In6Te3SeS4 (P1) by r²SCAN → density 5.812 g/cm3, average distance from each atom to its closest neighbor 2.724 angstrom, length of lattice vector a 6.865 angstrom, lattice constant b 7.978 angstrom, lattice constant c 8.080 angstrom, mean interatomic distance between selenium and its 4 nearest neighbouring atoms 2.807 angstrom
Co4Pt4NiRh5 (Pm) by GGA-PBEsol → density 14.40 g/cm3, average distance from each atom to its closest neighbor 2.566 angstrom, length of lattice vector a 4.609 angstrom, lattice constant b 2.660 angstrom, lattice constant c 15.03 angstrom, conventional-cell β 95.88 °
MnUBa2S2O4 (I4/mmm) by GGA-PBEsol → density 6.229 g/cm3, average distance from each atom to its closest neighbor 2.313 angstrom, length of lattice vector a 6.062 angstrom, lattice constant c 10.10 angstrom, mean interatomic distance between oxygen and its 2 nearest neighbouring atoms 2.143 angstrom, mean interatomic distance between sulfur and its 2 nearest neighbouring atoms 2.524 angstrom
Ta3Te2Se4 (Cm) by r²SCAN+D3(BJ) → density 8.629 g/cm3, average distance from each atom to its closest neighbor 2.597 angstrom, length of lattice vector a 14.27 angstrom, lattice constant b 3.514 angstrom, lattice constant c 9.251 angstrom, conventional-cell β 112.5 °
Ag3Br3Cl2 (Cm) by r²SCAN → density 4.952 g/cm3, average distance from each atom to its closest neighbor 2.531 angstrom, length of lattice vector a 11.58 angstrom, lattice constant b 6.264 angstrom, lattice constant c 8.224 angstrom, conventional-cell β 134.5 °
Ba2Sr2RhAu (P-4m2) by r²SCAN → density 5.600 g/cm3, average distance from each atom to its closest neighbor 3.143 angstrom, length of lattice vector a 5.357 angstrom, lattice constant c 7.746 angstrom, mean interatomic distance between strontium and its 10 nearest neighbouring atoms 3.632 angstrom, mean interatomic distance between barium and its 10 nearest neighbouring atoms 3.636 angstrom
Ti4CuPt3Al8 (I4/mmm) by r²SCAN → density 7.280 g/cm3, average distance from each atom to its closest neighbor 2.666 angstrom, length of lattice vector a 5.810 angstrom, lattice constant c 14.27 angstrom, mean interatomic distance between copper and its 12 nearest neighbouring atoms 2.709 angstrom, mean interatomic distance between platinum and its 12 nearest neighbouring atoms 2.720 angstrom
Ce2Cu2O2TeS (Imma) by GGA-PBEsol → density 7.268 g/cm3, average distance from each atom to its closest neighbor 2.387 angstrom, length of lattice vector a 5.564 angstrom, lattice constant b 5.680 angstrom, lattice constant c 17.32 angstrom, mean interatomic distance between tellurium and its 4 nearest neighbouring atoms 2.598 angstrom
Ni7Ca3SiGe (R3m) by r²SCAN → density 5.899 g/cm3, average distance from each atom to its closest neighbor 2.495 angstrom, length of lattice vector a 5.184 angstrom, lattice constant c 22.92 angstrom, mean interatomic distance between silicon and its 6 nearest neighbouring atoms 2.311 angstrom, mean interatomic distance between germanium and its 6 nearest neighbouring atoms 2.343 angstrom
CdZnMg2S4 (Cm) by GGA-PBEsol → density 3.316 g/cm3, average distance from each atom to its closest neighbor 2.393 angstrom, length of lattice vector a 13.22 angstrom, lattice constant b 3.970 angstrom, lattice constant c 6.873 angstrom, conventional-cell β 100.1 °
Ca3SiN3 (R-3) by r²SCAN → density 2.926 g/cm3, average distance from each atom to its closest neighbor 2.048 angstrom, length of lattice vector a 9.064 angstrom, lattice constant c 9.109 angstrom, mean interatomic distance between silicon and its 3 nearest neighbouring atoms 1.775 angstrom
SnAu2SrS4 (I222) by GGA-PBEsol → density 6.179 g/cm3, average distance from each atom to its closest neighbor 2.435 angstrom, length of lattice vector a 6.503 angstrom, lattice constant b 7.632 angstrom, lattice constant c 7.890 angstrom, mean interatomic distance between sulfur and its 2 nearest neighbouring atoms 2.383 angstrom
Pb6SeS3Te2 (C2) by HSE06 → density 7.796 g/cm3, average distance from each atom to its closest neighbor 3.005 angstrom, length of lattice vector a 7.604 angstrom, lattice constant b 13.12 angstrom, lattice constant c 7.607 angstrom, conventional-cell β 110.1 °
GaAl3InBP6 (Cm) by HSE06 → density 3.255 g/cm3, average distance from each atom to its closest neighbor 2.246 angstrom, length of lattice vector a 19.86 angstrom, lattice constant b 3.797 angstrom, lattice constant c 6.626 angstrom, conventional-cell β 109.3 °
Zr6ScHfSb4P4 (Cm) by r²SCAN → density 6.749 g/cm3, average distance from each atom to its closest neighbor 2.689 angstrom, length of lattice vector a 27.47 angstrom, lattice constant b 3.836 angstrom, lattice constant c 6.651 angstrom, conventional-cell β 104.0 °
Au4CoRu4 (I4/mmm) by GGA-PBEsol → density 15.66 g/cm3, average distance from each atom to its closest neighbor 2.637 angstrom, length of lattice vector a 8.350 angstrom, lattice constant c 3.806 angstrom, mean interatomic distance between gold and its 12 nearest neighbouring atoms 2.775 angstrom, mean interatomic distance between cobalt and its 12 nearest neighbouring atoms 2.782 angstrom